B₂CoW₂ [#71] by r2SCAN + SOC + Boltzmann transport (remark: the same calculation in r2SCAN missed its lab check) -> electron-phonon resistivity at 673 K along [100] 53.5 uOhm cm, ρph along the b axis at 673 K 39.2 uOhm cm, phonon-limited electrical resistivity along c at 673 K 72.2 uOhm cm, average electrical resistivity over crystal directions at 673 K, phonon scattering only 51.7 uOhm cm
Al₈Mo₃ [#12] by PBEsol + Boltzmann transport (remark: the same calculation in r2SCAN missed its lab check; it has a gap in HSE06, so may be no metal) -> xx component of the phonon-limited resistivity tensor at T = 673 K, a direction 313 uOhm cm, electron–phonon-limited resistivity ρyy(673 K) along b 652 uOhm cm, ρzz at 673 K (phonon-limited) 370 uOhm cm, phonon-limited ρxz at T = 673 K -97.1 uOhm cm, average electrical resistivity over crystal directions at 673 K, phonon scattering only 377 uOhm cm